crystal; theory; remark; Schottky barrier to the conduction band [eV]; Schottky barrier to the valence band [eV]
film of PdCoO2 (01-12) on AlAs (110); r²SCAN+rVV10 with HSE06 band edges; this method failed a lab check: a barrier's change between two metals on one substrate; 1.02; 0.963